Q: What does r²SCAN give for F6SrZn in No. 2?
A: The absolute difference between majority- and minority-spin VBM energies is 0.23 eV and the absolute difference between majority- and minority-spin CBM energies is 6.18 eV.

Task: estimate the r2SCAN+U result for O6PuRbSe in No. 1.
Answer: absolute difference between majority- and minority-spin VBM energies 0.09 eV and absolute difference between majority- and minority-spin CBM energies 0.23 eV

Q: What does r²SCAN give for Cr4CuFeSe8 in No. 216?
A: The absolute difference between majority- and minority-spin VBM energies is 0.45 eV and the absolute difference between majority- and minority-spin CBM energies is 0.78 eV.

Q: What does r2SCAN+U give for FeO24P6W3 in No. 1?
A: The absolute difference between majority- and minority-spin VBM energies is 1.71 eV and the absolute difference between majority- and minority-spin CBM energies is 0.56 eV.

Task: estimate the r²SCAN result for AmC2FO6Ra in No. 166.
Answer: absolute difference between majority- and minority-spin VBM energies 1.02 eV and absolute difference between majority- and minority-spin CBM energies 2.57 eV

Task: estimate the r2SCAN+U result for Br6CdKNp in No. 163.
Answer: absolute difference between majority- and minority-spin VBM energies 1.46 eV and absolute difference between majority- and minority-spin CBM energies 0.11 eV

Q: What does r2SCAN+U give for Cs2O14Pu3Se2 in No. 2?
A: The absolute difference between majority- and minority-spin VBM energies is 0.27 eV and the absolute difference between majority- and minority-spin CBM energies is 0.46 eV.

Q: What does r2SCAN+U give for Br6KPuTl in No. 163?
A: The absolute difference between majority- and minority-spin VBM energies is 0.09 eV and the absolute difference between majority- and minority-spin CBM energies is 1.25 eV.

Q: What does r2SCAN+U give for KSrUBr6 in P-31c?
A: The absolute difference between majority- and minority-spin VBM energies is 2.47 eV and the absolute difference between majority- and minority-spin CBM energies is 0.40 eV.

Task: estimate the r2SCAN+rVV10 result for C30H22Cl2CuN2O12 in P-1.
Answer: absolute difference between majority- and minority-spin VBM energies 0.08 eV and absolute difference between majority- and minority-spin CBM energies 0.27 eV

Task: estimate the r2SCAN+U result for BiNi2FeO6 in R3.
Answer: absolute difference between majority- and minority-spin VBM energies 0.09 eV and absolute difference between majority- and minority-spin CBM energies 0.19 eV

Q: What does r²SCAN give for Ce2Na3NpS6 in No. 12?
A: The absolute difference between majority- and minority-spin VBM energies is 2.19 eV and the absolute difference between majority- and minority-spin CBM energies is 0.33 eV.

Q: What does r2SCAN+U give for Na2O3U in No. 12?
A: The absolute difference between majority- and minority-spin VBM energies is 2.79 eV and the absolute difference between majority- and minority-spin CBM energies is 0.66 eV.

Task: estimate the r2SCAN+U result for CrF6GaTl2 in No. 59.
Answer: absolute difference between majority- and minority-spin VBM energies 0.04 eV and absolute difference between majority- and minority-spin CBM energies 0.24 eV

Task: estimate the r²SCAN result for Cr4InLiS8 in No. 216.
Answer: absolute difference between majority- and minority-spin VBM energies 0.28 eV and absolute difference between majority- and minority-spin CBM energies 0.39 eV

Task: estimate the r2SCAN+U result for CrO5V2 in No. 9.
Answer: absolute difference between majority- and minority-spin VBM energies 2.39 eV and absolute difference between majority- and minority-spin CBM energies 0.89 eV